Q: What does r2SCAN meta-GGA give for Au₃GeSb₂ in I4/mmm?
A: The small-sphere absorption in water over the 400–700 nm range is 7.6 μm²/μm³ and the small-sphere absorption in water over the 700–1350 nm range is 1.7 μm²/μm³.

Task: estimate the r2SCAN meta-GGA result for BaMg4Al in Pmma.
Answer: small-sphere absorption in water over the 400–700 nm range 12 μm²/μm³ and small-sphere absorption in water over the 700–1350 nm range 3.4 μm²/μm³

Q: What does r2SCAN meta-GGA give for cubic Laves phase ScCo₂?
A: The small-sphere absorption in water over the 400–700 nm range is 14 μm²/μm³ and the small-sphere absorption in water over the 700–1350 nm range is 3.5 μm²/μm³.

Task: estimate the r2SCAN+rVV10 result for AuSn₄Se₂S in P2/m.
Answer: small-sphere absorption in water over the 400–700 nm range 13 μm²/μm³ and small-sphere absorption in water over the 700–1350 nm range 4.5 μm²/μm³

Q: What does r2SCAN meta-GGA give for BaPd₂InAl in P4/nmm?
A: The small-sphere absorption in water over the 400–700 nm range is 34 μm²/μm³ and the small-sphere absorption in water over the 700–1350 nm range is 4.4 μm²/μm³.

Q: What does r2SCAN meta-GGA give for Y₅Mg₄Al₄ in I4/m?
A: The small-sphere absorption in water over the 400–700 nm range is 20 μm²/μm³ and the small-sphere absorption in water over the 700–1350 nm range is 5.7 μm²/μm³.

Task: estimate the r2SCAN meta-GGA result for LiNiGa in P6₃/mmc.
Answer: small-sphere absorption in water over the 400–700 nm range 25 μm²/μm³ and small-sphere absorption in water over the 700–1350 nm range 4.5 μm²/μm³

Q: What does r2SCAN meta-GGA give for NbNi₅Zn₂ in I4/mmm?
A: The small-sphere absorption in water over the 400–700 nm range is 9.5 μm²/μm³ and the small-sphere absorption in water over the 700–1350 nm range is 2.7 μm²/μm³.

Task: estimate the r2SCAN meta-GGA result for BaSrSnGe in Amm2.
Answer: small-sphere absorption in water over the 400–700 nm range 10 μm²/μm³ and small-sphere absorption in water over the 700–1350 nm range 5.0 μm²/μm³

Task: estimate the r2SCAN meta-GGA result for NiIr3Zn4 in I4/mmm.
Answer: small-sphere absorption in water over the 400–700 nm range 19 μm²/μm³ and small-sphere absorption in water over the 700–1350 nm range 6.2 μm²/μm³

Q: What does r2SCAN meta-GGA give for Rh₆BSb₂ in C2/m?
A: The small-sphere absorption in water over the 400–700 nm range is 12 μm²/μm³ and the small-sphere absorption in water over the 700–1350 nm range is 2.1 μm²/μm³.

Q: What does r2SCAN meta-GGA give for YMgGa in P-62m?
A: The small-sphere absorption in water over the 400–700 nm range is 15 μm²/μm³ and the small-sphere absorption in water over the 700–1350 nm range is 3.5 μm²/μm³.

Q: What does r2SCAN meta-GGA give for Hf₂PdZn₃ in P6/mmm?
A: The small-sphere absorption in water over the 400–700 nm range is 18 μm²/μm³ and the small-sphere absorption in water over the 700–1350 nm range is 5.9 μm²/μm³.

Q: What does r2SCAN meta-GGA give for Zr4InAlC2 in P-6m2?
A: The small-sphere absorption in water over the 400–700 nm range is 15 μm²/μm³ and the small-sphere absorption in water over the 700–1350 nm range is 5.8 μm²/μm³.

Q: What does r2SCAN meta-GGA give for RhIrPt2 in R3m?
A: The small-sphere absorption in water over the 400–700 nm range is 8.2 μm²/μm³ and the small-sphere absorption in water over the 700–1350 nm range is 1.5 μm²/μm³.

Task: estimate the r2SCAN meta-GGA result for Y₃RuCu₂ in P4/mmm.
Answer: small-sphere absorption in water over the 400–700 nm range 24 μm²/μm³ and small-sphere absorption in water over the 700–1350 nm range 7.3 μm²/μm³